| formula | symmetry | case | lab value | functional | calculated band gap [eV] |
|---|---|---|---|---|---|
| LaYNiCu (110) | F-43m, #216 | film thickness 4.9 Å | - | HSE06 | 0.00 |
| YAgCuIn | F-43m | - | - | HSE06 | 0.00 |
| PrSF (100) | P4/nmm, #129 | film thickness 3.9 Å | bulk PrSF (tetragonal, PbFCl type, P4/nmm): optical gap 2.6 eV (diffuse reflectance) | GAM | 0.00 |
| Cs2S (110) | Pnma, #62 | film thickness 13.5 Å | - | HSE03 | 2.06 |
| BaPb2Br3I3 | P-6 | - | - | DD-RSH-CAM | 3.87 |
| VOF | Pnma | (100) surface, 10.5 Å film | - | r2SCAN | 0.86 |
| CuI2Cl | P21/m | - | - | DD-PBE0 | 1.37 |
| CoCuSn4 (101) | P4/mmm, #123 | film thickness 3.6 Å | - | HSE06 | 0.00 |